{"formula": "Pb3SnSeSTe2", "sg": "Pm", "case": "Pm order with 20% unlike pairs", "xc": "r2SCAN+rVV10", "remark": "doubtful: it includes the strain energy of another functional's geometry", "relative energy vs. the Pm ordering with 40% heteroatomic pairs [meV/atom]": -2.260}